formula & space group & system & functional & result \\
\hline
Y4UAs5 & I4/m & - & r2SCAN & atomic volume 25 Å3/atom \\
orthorhombic Se$_2$TeZr$_2$ & Immm & - & r2SCAN+rVV10 & absorption cross section per unit volume of a small sphere in water from 400 to 700 nm 20 μm²/μm³; absorption cross section per unit volume of a small sphere in water from 700 to 1350 nm 11 μm²/μm³ \\
monoclinic H$_2$STl$_2$ & C2/m & - & r2SCAN+rVV10 shifted to the HSE06 gap & static index of refraction (electronic only) 2.44; clamped-ion dielectric permittivity ε(∞) 5.94; optical constant n at 589 nm 2.92; zero-frequency electronic birefringence Δn(0) 0.173; Δn at 589 nm 0.557; threshold energy for direct absorption of 1 per micrometer 1.97 eV \\
Ca2CdOsO6 & R3 & 189Os Mössbauer spectrum & r2SCAN & δ(Os) relative to the ¹⁸⁹Ir source -0.90 mm/s \\